Simulation summary

Q: What does PBEsol give for ScFe4P2 in P4_2/mnm, no. 136?
A: The total magnetic moment per atom is 0.3 μB per atom.

Q: What does rVV10 give for UAs in Fm-3m?
A: The total magnetic moment per atom is 1.3 μB per atom.

Task: estimate the r2SCAN result for FeRu3Ga4 in P4/mmm, no. 123 (remark: doubtful).
Answer: total magnetic moment per atom 0.3 μB per atom

Q: What does HISS give for the (110) surface of Zr2MnRh in P4/mmm (6.8 Å film)?
A: The total magnetic moment per atom is 0.5 μB per atom.

Task: estimate the r2SCAN result for a (11-20) slab of CoPtNiAl in R3m, no. 160 (5.4 Å film).
Answer: total magnetic moment per atom 0.6 μB per atom

Task: estimate the PBEsol result for a (1 0 1) slab of FeBi2 in I4/mcm, no. 140 (4.4 Å film).
Answer: total magnetic moment per atom 0.9 μB per atom

Q: What does HSE06 give for a (0 0 1) slab of V2Ni3 in Cmcm, no. 63 (8.2 Å film) (remark: doubtful)?
A: The total magnetic moment per atom is 0.8 μB per atom.

Q: What does HSE06 give for a (11-20) slab of Co2NiCu3 in P3m1, no. 156 (3.7 Å film)?
A: The total magnetic moment per atom is 0.8 μB per atom.

Q: What does HSE06 give for the (110) surface of VWSn in I4/mmm (4.5 Å film)?
A: The total magnetic moment per atom is 0.7 μB per atom.

Q: What does HSE03 give for a film with its surfaces parallel to the (0001) planes of CoCu4 (about 10 Å thick ({111} on the underlying cubic axes), with Ag for the outermost Cu)?
A: The total magnetic moment per atom is 0.4 μB per atom.

Q: What does vdW-DF-cx give for a (0001) film of Nb4W3 (about 13 Å thick ({111} on the underlying cubic axes), with V for the outermost W)?
A: The total magnetic moment per atom is 0.1 μB per atom.

Q: What does PBEsol+SOC give for Pt4Ni3Sn in I4/mmm, no. 139?
A: The total magnetic moment per atom is 0.2 μB per atom.

Task: estimate the SCAN+rVV10 result for NiO in I4/mmm.
Answer: total magnetic moment per atom 1.0 μB per atom

Task: estimate the PBEsol result for Fe2CuAl3 in P4/mmm, no. 123.
Answer: total magnetic moment per atom 0.1 μB per atom

Q: What does r2SCAN+rVV10 give for a 2D sheet of Fe2NiTe2 in Ibam, no. 72 (1 layer)?
A: The total magnetic moment per atom is 1.4 μB per atom.

Task: estimate the MS0 result for NdPdGe2 in Cmcm.
Answer: total magnetic moment per atom 0.8 μB per atom

Q: What does vdW-DF-cx give for a film with its surfaces parallel to the (10-10) planes of Ag2CrO2 (about 10 Å thick, with Au for the outermost Ag)?
A: The total magnetic moment per atom is 0.5 μB per atom.

Q: What does vdW-DF-C09 give for a film with its surfaces parallel to the (100) planes of BaSrAu4 (about 7 Å thick ({11-20} on the underlying hexagonal axes), with Ni for the outermost Au)?
A: The total magnetic moment per atom is 0.2 μB per atom.

Q: What does PBEsol+SOC give for Cs2FeH4 in I4/mmm, no. 139?
A: The total magnetic moment per atom is 0.3 μB per atom.

Q: What does HSE06 give for Pt4Co3NiGa4 in P-1, no. 2?
A: The total magnetic moment per atom is 0.5 μB per atom.

Task: estimate the PBEsol result for Co2Pt7 in Fmmm, no. 69.
Answer: total magnetic moment per atom 0.7 μB per atom

Q: What does HSE06 give for FeNiZn2 in P4/mmm, no. 123?
A: The total magnetic moment per atom is 0.6 μB per atom.

Q: What does LDA give for monoclinic gadolinium orthoniobate?
A: The total magnetic moment per atom is 1.2 μB per atom.

Task: estimate the PBEsol result for IrNi5 in C2/m.
Answer: total magnetic moment per atom 0.5 μB per atom

Task: estimate the HSE06 result for CeOBiS2 in P4/nmm, no. 129.
Answer: total magnetic moment per atom 0.2 μB per atom

Task: estimate the SCAN+rVV10 result for the (010) surface of FeCr2S4 in C2/m (7.8 Å film).
Answer: total magnetic moment per atom 0.8 μB per atom

Q: What does optPBE-vdW give for a (0 0 1) slab of CrPd5Au6 in Immm, no. 71 (17.9 Å film) (remark: not the ground state)?
A: The total magnetic moment per atom is 0.3 μB per atom.

Q: What does PBEsol give for a (1 1 0) slab of NbFe2In in Fm-3m, no. 225 (6.4 Å film)?
A: The total magnetic moment per atom is 0.6 μB per atom.

Q: What does HSE06 give for the (010) surface of CaMn2Bi2 in P21/m (8.1 Å film) (remark: not the ground state)?
A: The total magnetic moment per atom is 1.8 μB per atom.

Task: estimate the mBEEF result for Ru2Co3 in C2/m, no. 12.
Answer: total magnetic moment per atom 1.3 μB per atom

Q: What does OFR2 give for ScHfRhCo in F-43m?
A: The total magnetic moment per atom is 0.3 μB per atom.

Task: estimate the r2SCAN result for CrFePd2Pt4 in P4/mmm, no. 123.
Answer: total magnetic moment per atom 1.0 μB per atom